First-principles data

amorphous InGaZnO4 (cooled at 3 K/ps), In atom (with a share of the trapped electrons; neighbours O at 2.14, 2.18 and 2.29 Å; nearest metal In at 2.84 Å; 3.81 Å from the defect) at an O vacancy holding one H (charge -1; as H on metal; the missing O was bonded to 1 In, 1 Ga and 2 Zn; nearest metals Zn at 1.6 Å, Zn at 1.9 Å, Ga at 2.2 Å, In at 2.6 Å and Ga at 3.0 Å) | DFT-r2SCAN (remark: not checked against measurements; a learned potential made the glass; metals trap two of the electrons, and in HSE06 such forms are almost never as stable as charge +1; without the cell's charged background, about 0.2 eV higher per unit of positive charge; with the core hole its sign may differ) | initial-state indium 1s core-electron binding energy minus its mean value in the film without defects 0.33 eV | initial-state indium 1s core-electron binding energy minus that of the same atom without the defect 0.39 eV